Calculated properties

Compound & Symmetry & System & Functional & Remark & Specific surface energy [J/m2] \\
\hline
ZrV2C & Cmmm & (100) surface & r2SCAN+rVV10 & - & 2.33 \\
AuErMg & P-62m & (11-21) slab & DFT (r2SCAN) & - & 1.12 \\
LaOP & P2_1/m & (10-1) slab & DFT (r2SCAN) & - & 0.78 \\
SrZnB2O5 & C2 & (001) surface & DFT (r2SCAN) & may be polar & 1.50 \\
BeCd4Te5 & I-4 & (121) slab & DFT (r2SCAN) & - & 0.40 \\
Au3Cu5 & Cmmm & (111) slab & RPBE & - & 0.93 \\
inverse perovskite Ba3PbO & Pm-3m & (100) surface & DFT (r2SCAN) & - & 0.63 \\
Er3GeN2 & P63/mmc & (20-21) surface & DFT (r2SCAN) & - & 1.38 \\
Ba2SiSe2S2 & P21/m & (011) surface & r2SCAN+rVV10 & - & 0.44 \\
CuIn2Se4 & I-4 & (211) surface & r2SCAN+rVV10 & perhaps lowered by a distortion & 0.49 \\
Bi7O5F11 & C2 & (100) surface & DFT (r2SCAN) & - & 0.39 \\
Ru2YZr & P4/mmm & (111) slab & DFT (PBEsol) & - & 2.18 \\
MoW4 & I4/m & (310) slab & DFT (r2SCAN) & - & 3.42 \\
B2 LaMg & Pm-3m & (100) surface & DFT (r2SCAN) & - & 0.89 \\
K2Se3Sn & P-1 & (100) slab & DFT (r2SCAN) & - & 0.16 \\
MgZn2Se3 & Cc & (010) surface & r2SCAN+rVV10 & - & 0.57 \\